Co6 Fe3 Pr2 Si9 (space group I4/mmm) by DFT (PBEsol) (remark: 4f moments left out) → relative increase in magnetic moments upon 1% volume expansion 2.29 %